We ran SG4 on monoclinic Sc4SbTe2S2 (space group #12) (remark: doubtful: it includes the strain energy of another functional's geometry) and found that its energy of mixing from Sc4SbTe4 and Sc4SbS4 in the C2/m structure is 2.599 meV/atom.
We ran SG4 on monoclinic Sc4SbTeS3 (space group #8) (remark: doubtful: it includes the strain energy of another functional's geometry) and found that its energy of mixing from Sc4SbTe4 and Sc4SbS4 in the C2/m structure is 4.692 meV/atom.